At the r²SCAN level, the (10-10) face of IrGe4 (space group P3_121) (Ge termination above Ge) shows a direction-averaged surface stress (tensile positive) of -0.2 N/m.

According to r²SCAN, the (0001) face of BaScPd2Ga2 (space group P-3m1) (half a plane of Ba termination above PdGa) has a direction-averaged surface stress (tensile positive) of 0.4 N/m.

According to r²SCAN, the (1 1 0) face of löllingite (FeAs2) (As termination above As and 2 Fe) has a direction-averaged surface stress (tensile positive) of 2.0 N/m.

According to r²SCAN, the (1 0 0) face of Cu4FeGe2S7 (space group C2) (CuS termination above CuS and GeS) has a direction-averaged surface stress (tensile positive) of -0.3 N/m.

At the r²SCAN+U level, the (001) surface of CoFeO(PO4) (space group Pnma) (ending in 2 O over Fe) shows a direction-averaged surface stress (tensile positive) of 2.5 N/m.

According to r²SCAN, the (021) surface of ZrIr (space group Cmcm) (ending in ZrIr over Zr) has a direction-averaged surface stress (tensile positive) of 0.9 N/m.

At the r²SCAN level, the (1 0 1) face of Mg5Pt4Au (space group P4/mmm) (MgPt termination above MgPt and MgAu) shows a direction-averaged surface stress (tensile positive) of 1.0 N/m.

According to r²SCAN, the (100) surface of AlV4S8 (space group F-43m) (ending in 4 S over 2 V) has a direction-averaged surface stress (tensile positive) of 1.2 N/m.